Compound & Case & Theory & Remark & Result \\
\hline
amorphous GeS2 & reaction Ge-S + H2O → Ge-OH + H-S of one molecule with one Ge-S bond, at one 2.15 Å bond picked for a low transition state, with the attacked Ge bonded to 3 S, and the leaving S to 2 Ge at an angle of 105° to the bond, before the molecule comes & r2SCAN+rVV10 & a learned potential made the glass & Bader charge of the attacked Ge 1.31 e; Bader charge of the leaving S -0.62 e \\
amorphous GeO2 & reaction Ge-O + H2O → Ge-OH + H-O of one molecule with one Ge-O bond, at one 1.77 Å bond picked for a low transition state and for a low product, with the attacked Ge bonded to 4 O, and the leaving O to 2 Ge at an angle of 114° to the bond, before the molecule comes & r2SCAN+rVV10 & a learned potential made the glass & Bader charge of the attacked Ge 2.50 e; Bader charge of the leaving O -1.21 e \\